DFT results

At the DFT-PBEsol level, LaRh4Sn6 (I-42m) shows a lowest optical phonon at the zone centre (negative if imaginary) of 63.29 cm⁻¹.
At the SevenNet-0 (machine-learned potential) level, Sr2Zr2Sb2OF2 (I4/mmm) shows a lowest optical phonon at the zone centre (negative if imaginary) of 58.06 cm⁻¹.
At the vdW-DF2 level, BaRuP (P4/nmm) shows a lowest optical phonon at the zone centre (negative if imaginary) of 53.22 cm⁻¹.
At the MACE-MPA-0 (machine-learned potential) level, LiAgSO4 (I-4) shows a lowest optical phonon at the zone centre (negative if imaginary) of 68.67 cm⁻¹.
At the DFT-PBEsol level, Cu7Zn2Ga2 (Imm2) shows a lowest optical phonon at the zone centre (negative if imaginary) of -34.93 cm⁻¹.
At the MACE-MPA-0 (machine-learned potential) level, PdNiAuIn2 (P3m1) shows a lowest optical phonon at the zone centre (negative if imaginary) of 39.63 cm⁻¹.
According to PET-OMat-S (machine-learned potential), TiNb2Si6 (C222) has a lowest optical phonon at the zone centre (negative if imaginary) of 133.8 cm⁻¹.
According to PET-MAD-S 1.6 (machine-learned potential), Ag7Cu3 (P4/mmm) has a lowest optical phonon at the zone centre (negative if imaginary) of 38.06 cm⁻¹.
According to MACE-MPA-0 (machine-learned potential), Ni2As (Fm-3m) has a lowest optical phonon at the zone centre (negative if imaginary) of 176.8 cm⁻¹.
According to DFT-PBEsol, CaPd2NiGa4 (R-3m) has a lowest optical phonon at the zone centre (negative if imaginary) of 60.93 cm⁻¹.
At the PET-MAD-S 1.6 (machine-learned potential) level, NaAlSe2 (C2/m) shows a lowest optical phonon at the zone centre (negative if imaginary) of 37.50 cm⁻¹.
According to DFT-PBEsol, Mg6AuGa (I4/mmm) has a lowest optical phonon at the zone centre (negative if imaginary) of 11.51 cm⁻¹.